First-principles data

WVSTe₃ (P3m1) (ferromagnetic (0001) planes stacked antiferromagnetically) was studied in r2SCAN+rVV10, where its N(E) within ~0.4 eV of EF equals 0.224 states/eV per atom, its maximum local spin moment equals 1.158 Bohr magnetons and its relative energy vs. FM start equals -0.04 meV per V atom. MnFe₄Al₃ (P4/mmm) ([001] axis strained uniaxially by -2%) was studied in hybrid DFT (HSE06), where its calculated bandgap equals 0.00 eV. Within DFT (r2SCAN), Cd5OTe4 (I-4m2) is found to have a CBM effective mass of 0.08 m₀. Within BEEF-vdW, n-decane (C₁₀H₂₂) (under 1.5 GPa) is found to have a CBM effective mass of 0.86 m₀.